LDA predicts that trigonal GeSn5 [P3m1, No. 156] has a density of states within about 0.2 eV of the Fermi level of 0.105 states/eV per atom.
rSCAN gives orthorhombic TiTaNbN3 [Imm2, No. 44] a density of states within about 0.2 eV of the Fermi level of 0.386 states/eV per atom.
PBE predicts that rhombohedral TaNb2V2N5 [R3m, No. 160] (under 2 GPa) has a density of states within about 0.2 eV of the Fermi level of 0.637 states/eV per atom.
PBE predicts that cubic MnNi3 [Pm-3m, No. 221] (lattice parameters set to MnPt3 values) has a density of states within about 0.2 eV of the Fermi level of 0.979 states/eV per atom, a mean Fermi velocity of 2.860 10⁵ m/s, a spin polarisation near the Fermi level of -51.91 % and a largest spin moment on one atom of 3.599 μB. Measurements on unstrained MnNi3 (phase not stated) find an ordered moment of 3.2 μB (for Mn, ordered alloy, approximate, neutron diffraction and magnetization).
PBEsol predicts that HfMoCN [P3m1] has a density of states within about 0.2 eV of the Fermi level of 0.355 states/eV per atom and a mean Fermi velocity of 3.594 10⁵ m/s.
rSCAN predicts that orthorhombic CaZrPd2Pb [Cmmm, No. 65] (under 2 GPa) has a density of states within about 0.2 eV of the Fermi level of 0.476 states/eV per atom.
r²SCAN gives tetragonal Ta3Nb2C5 [I4/mmm, No. 139] a density of states within about 0.2 eV of the Fermi level of 0.324 states/eV per atom.
vdW-DF-C09 gives NiAs-type TiS a density of states within about 0.2 eV of the Fermi level of 0.543 states/eV per atom.
PBE predicts that cubic Mo3Pd [Pm-3m, No. 221] (lattice parameters set to Mo3Ni values) has a density of states within about 0.2 eV of the Fermi level of 0.759 states/eV per atom.
PBEsol predicts that monoclinic In3AuSn [Cm, No. 8] (biaxial ε∥ = +2.4%, (001) plane) has a density of states within about 0.2 eV of the Fermi level of 0.401 states/eV per atom and a mean in-plane stress, positive in tension of 2.060 GPa.
revTPSS predicts that Ga2TeS [R-3m] has a density of states within about 0.2 eV of the Fermi level of 0.436 states/eV per atom and a mean Fermi velocity of 8.231 10⁵ m/s.
PBEsol gives cubic ScCuCdAl [F-43m, No. 216] a density of states within about 0.2 eV of the Fermi level of 0.365 states/eV per atom and a mean Fermi velocity of 6.436 10⁵ m/s.